Calculated properties

| formula | system | functional | remark | result |
|---|---|---|---|---|
| clean (001) surface of silicon with 2×1 periodicity | reaction H2O(g) → OH* + H* (dissociative adsorption) at the two atoms of one dimer (bare Si and bare Si), periodic surface cell, 2.36 nm² | r2SCAN+rVV10 | not checked against measurements | E_ads before reaction (negative = bound) -0.94 eV; ΔE_rxn from the separated reactants to the product -2.71 eV |
| α-cristobalite SiO2(101) with 4.9 single silanols per nm² | reaction O-Hf(C5H5)(NMe2)2* + iPrOH → O-Hf(C5H5)(NMe2)(OiPr)* + HNMe2 (co-reactant's ligand exchange; following O-H* + HfCp(NMe2)3 → O-Hf(C5H5)(NMe2)2* + HNMe2; the grafted Hf is bonded to one O of the surface), 1.63 nm² cell | rev-vdW-DF2//r2SCAN+rVV10 | not checked against measurements | E_ads before reaction (negative = bound) -0.90 eV; energy of reaction from isolated reactants to isolated products, at the best site identified -0.83 eV |